Simulation summary

[HSE06 hybrid DFT] V_O with added N near the a-SiO₂/a-InGaZnO₄ interface, a-InGaZnO₄ side of interface 2, d = 6.3 Å (remark: one site in one model; the glass itself may hold the carrier; includes a wider rearrangement of the stack; this method missed its lab check): E(+2/-1) − EV, with EV of amorphous InGaZnO₄ = 2.29 eV
[HISS] an Al vacancy near the interface of amorphous Al2O3 on amorphous InGaZnO4, 1.8 Å into the amorphous Al2O3 from interface 1 (remark: one site in one model; includes a wider rearrangement of the stack; the same calculation in HSE06 missed its lab check): E(-1/-3) − EV, with EV of amorphous InGaZnO₄ = 1.83 eV